Simulation summary

Compound	Space group	System	Method	Remark	Result
sarcopside-type Ni₃(PO₄)₂	-	-	r²SCAN+U	-	E_form -2.00 eV/atom
cubic ZrRhSb	F4̄3m, #216	-	r²SCANh	-	calculated lowest direct bandgap 2.64 eV; mass per unit volume 8.48 g/cm³; energy relative to the most stable decomposition products -350 meV/atom
delafossite CuAlO₂	R3̄m, #166	-	derived from the RPA on formation and cohesion (on r²SCAN's orbitals)	-	formation energy per oxygen atom in the random phase approximation -4.75 eV
hexagonal ScRh₃B₂	P6/mmm, #191	-	r²SCAN	the magnetic order is undecided	largest atom-resolved magnetic moment 0.24 μB; magnetization 0.00 T; absolute spin polarisation at the Fermi level 0.00 %; energy of the lowest non-ferromagnetic order relative to the ferromagnetic state -1 meV per magnetic atom
tetragonal CaGeTe₂	P4/mmm, #123	spin polarisation off	r²SCAN+rVV10	-	mass per unit volume 5.20 g/cm³; atomisation energy per atom 3.74 eV/atom
cubic Fe₁₃Ge₃	Pm3̄m, #221	(221) slab	r²SCAN	-	surface energy 2.11 J/m2
orthorhombic (SOF₃)(AsF₆)	Pnma, #62	-	diffusion Monte Carlo on cohesion (with LDA's fixed nodes, against r²SCAN+rVV10)	-	DMC correction to E_coh -0.07 eV/atom
tetragonal NaMgAs	P4/nmm, #129	-	HSE06	-	calculated lowest direct bandgap 1.78 eV
wadeite-type K₂HfSi₃O₉	-	-	HSE06	-	calculated VBM–CBM gap 6.67 eV
monoclinic Cd₂Sn₂As₃P	C2, #5	-	G0W0 from r²SCAN (with r²SCAN's spin-orbit coupling added)	-	calculated min. direct gap (G0W0, incl. SOC) 0.35 eV; calculated difference between the direct and fundamental band gaps (G0W0+SOC) 0.00 eV
monoclinic NbNi₂Se₃	P2₁/m, #11	-	r²SCAN	-	mass per unit volume 6.14 g/cm³; energy relative to the most stable decomposition products 2 meV/atom; atomisation energy per atom 4.52 eV/atom; total density of states (TDOS) at E_F 0.60 per eV per atom
Li4Fe7O12	C2/m	-	r²SCAN+U, by a search for non-collinear orders	-	total magnetization from a noncollinear calculation 0.00 μB per formula unit